First-principles data

tellurium trioxide in Pnna, #52, (001) facet, top layer a half-occupied layer of O, then Te, from the bulk band edges
functional: DFT (r2SCAN)
ionisation energy: 10.14 eV

Ca6ZrSe8 in Fm-3m, #225, (100) facet, top layer Ca2ZrSe4, then Se, from the bulk band edges
functional: r2SCAN+rVV10
ionisation energy: 5.44 eV

Cu2CdSnSeS3 in Cm, #8, (010) facet, top layer CdSnSeS, then CuS, from the bulk band edges
functional: DFT (r2SCAN)
ionisation energy: 5.26 eV

CdGa4As4S in R3m, #160, (01-120) facet, top layer S, then CdGa4As4, from the bulk band edges
functional: hybrid DFT (HSE06)
ionisation energy: 5.39 eV

Ba2ZnS3 in Pnma, (100) surface, ending in Ba over S (out of ZnS), half a plane of Ba, S, Zn (out of ZnS) and S, from the bulk band edges
functional: hybrid DFT (HSE06)
ionisation energy: 3.27 eV

K2Y4Cu4Se9 in C2/m, #12, (001) facet, top layer KCu, then Se, from the bulk band edges
functional: DFT (r2SCAN)
ionisation energy: 4.23 eV

MgVO3 in Cmcm, #63, (010) facet, top layer O, then MgV, from the bulk band edges
functional: DFT (r2SCAN)
ionisation energy: 5.62 eV

MgCdTeSe in R3m, #160, (10-14) facet, top layer Mg, then Se, from the bulk band edges
functional: hybrid DFT (HSE06)
ionisation energy: 5.50 eV

terbium orthoferrite in Pnma, #62, (100) facet, top layer 2 O, then Tb, from the bulk band edges
functional: hybrid DFT (HSE06)
remark: 4f levels left out
ionisation energy: 6.86 eV

Ca3Ir(CN)3 in P63/m, #176, (11-20) facet, top layer N (out of CN), then Ca (out of CaC), N, C (out of CaC), Ca, C (out of CN) and CaN, from the bulk band edges
functional: DFT (r2SCAN)
ionisation energy: 3.37 eV

lithium hydrogen selenite in P212121, #19, (010) facet, top layer O, then O and LiH, from the bulk band edges
functional: hybrid DFT (HSE06)
ionisation energy: 7.19 eV

Mg2CdZnSe4 in I-42m, #121, (001) facet, top layer a half-occupied layer of Mg, then 2 Se, from the bulk band edges
functional: hybrid DFT (HSE06)
ionisation energy: 7.74 eV

rock-salt BaTe in Fm-3m, (210) surface, ending in half a plane of BaTe over BaTe, from the bulk band edges
functional: hybrid DFT (HSE06)
ionisation energy: 4.81 eV
experiment: BaTe (cubic, Fm-3m): ionisation energy 4.8 eV (298 K, photoelectric threshold)

MgHg2S3 in Cmc21, #36, (100) facet, top layer HgS, then MgS, from the bulk band edges
functional: r2SCAN+rVV10
ionisation energy: 6.10 eV

Ca2V2O7 in P-1, (100) surface, ending in O over O and O, from the bulk band edges
functional: DFT (r2SCAN)
ionisation energy: 7.40 eV

boron nitride in F-43m, #216, (110) facet, top layer a half-occupied layer of BN, then BN, from the bulk band edges
functional: hybrid DFT (HSE06)
ionisation energy: 7.22 eV